DFT results

GeLi₂PbSe₄ (space group I-42m, #121) by DFT (PBEsol) -> lowest optical-branch frequency at the BZ center (negative for an imaginary mode) 16.00 cm-1